{"compound": "o-Hf0.5Zr0.5O2(100) on a-SiO2", "system": "O atom (bonded to 2 Hf at 2.00 to 2.26 Å and 2 Zr at 2.22 to 2.28 Å; 3.2 Å from the defect's centre; 2.4 Å into the orthorhombic Hf0.5Zr0.5O2 from the interface) at an O vacancy with added F (charge +1; 0.4 Å into the orthorhombic Hf0.5Zr0.5O2 from the interface) in a stack", "method": "r2SCAN ΔSCF on HSE06 geometries", "remark": "atoms' shifts narrowly missed their lab check; one small model of the interface; the alloy is an ordered stand-in", "ΔBE (O 1s, same atom, with defect minus without) [eV]": 0.58}
{"compound": "amorphous SiO2 film on a β-Ga2O3(001) substrate", "system": "O atom (bonded to 3 Ga at 1.84 to 1.92 Å; 1.3 Å into the β-Ga2O3 from the interface) in a stack", "method": "r2SCAN ΔSCF on HSE06 geometries", "remark": "atoms' shifts narrowly missed their lab check; one small model of the interface", "O 1s binding energy shift with respect to the average peak position within the β-Ga2O3 [eV]": 0.21}
{"compound": "a-GaZnO (Ga:Zn = 5:1)", "system": "O atom (neighbours Ga at 1.83 Å (which has 4 O), Ga at 1.87 Å (5 O), Ga at 1.88 Å (4 O)), defect-free, quenched sample 4", "method": "LAK ΔSCF on r2SCAN geometries", "remark": "not checked against measurements; a learned potential made the glass", "E_B(O 1s) − ⟨E_B(O 1s, defect-free film)⟩ [eV]": 0.44}
{"compound": "symmetrically dimerized bare diamond(100)(2×1) surface", "system": "O atom (bonded to Mo, and to C of the surface) of intact adsorbed MoO2Cl2, coverage 0.99 per nm²", "method": "HSE06 ΔSCF on r2SCAN+rVV10 geometries", "remark": "not checked against measurements; partly dissociated, with a bond stretched by over 18%", "O 1s XPS chemical shift referenced to the O atom bonded to Mo in the free MoO2Cl2 molecule [eV]": -1.47}
{"compound": "hexagonal lanthanum(III) oxide", "system": "Zr-Al pair (Zr_La–Al_La), charge -1, atom: O with 1 Al at 1.77 Å, 1 Zr at 2.38 Å and 2 La at 2.48 to 2.49 Å, 1.8 Å from the defect", "method": "HSE06 ΔSCF on r2SCAN geometries", "remark": "such values missed their lab check", "oxygen 1s core-electron binding energy minus its value at the same site in the defect-free lattice [eV]": 0.42, "O 1s BE shift referenced to the mean over O sites in the pristine host [eV]": 0.55}
{"compound": "SiO2 on Si0.5Ge0.5(001) biaxially strained to the Si lattice constant", "system": "O atom (bonded to 2 Si at 1.62 to 1.65 Å with an angle of 150°; 3.2 Å from the defect's centre; 0.7 Å into the amorphous SiO2 from the interface) at a Si dangling bond (backed by three O) (charge 0; spin moment 1 μB; 3.2 Å into the amorphous SiO2 from the interface) in a stack", "method": "PBEsol ΔSCF on HSE06 geometries", "remark": "atoms' shifts narrowly missed their lab check; one small model of the interface; the alloy is an ordered stand-in; the mean of any spin-split line", "ΔBE (O 1s, same atom, with defect minus without) [eV]": -0.02}
{"compound": "a-InZnO (In:Zn = 2:1)", "system": "O atom (neighbours Zn at 1.97 Å (which has 3 O), In at 2.15 Å (6 O), In at 2.15 Å (6 O), In at 2.31 Å (6 O); 2.7 Å from the defect) at interstitial H (charge -1; as H on metal; nearest metals Zn at 1.7 Å, In at 2.1 Å, In at 2.2 Å, In at 3.0 Å and In at 3.0 Å)", "method": "LAK ΔSCF on r2SCAN geometries", "remark": "not checked against measurements; a learned potential made the glass; usually not the lowest form at this charge; without the cell's charged background, about 0.2 eV higher per unit of positive charge", "E_B(O 1s) − ⟨E_B(O 1s, defect-free film)⟩ [eV]": -0.12}
{"compound": "bare Rh(111)", "system": "O atom (bonded to C; one of 3 alike) of intact adsorbed Co(CO)3(NO), coverage 1.01 per nm²", "method": "r2SCAN ΔSCF on r2SCAN+rVV10 geometries", "remark": "not checked against measurements; at best metastable, as a reacted form is lower", "O 1s binding energy shift relative to O bonded to C in gas-phase Co(CO)3(NO) (work function of the adsorbate-free surface added) [eV]": -3.67, "O 1s BE shift, initial-state part (adsorbate-free surface WF added, reference: O bonded to C in gas-phase Co(CO)3(NO)) [eV]": -0.73, "O 1s BE shift due to final-state effects, referenced to O bound to C in Co(CO)3(NO) vapor (WF of the adsorbate-free surface added to the BE) [eV]": -2.94}